a-InGaZnO₄ (low density, 4.75 g/cc), O atom (bonded to 1 In, 1 Ga and 1 Zn at 1.80 to 2.10 Å), defect-free, melt-quenched sample 2 / HSE06 on r2SCAN geometries (remark: such values missed their lab check; a learned potential made the glass) / quadrupole coupling C_Q of ¹⁷O 3.56 MHz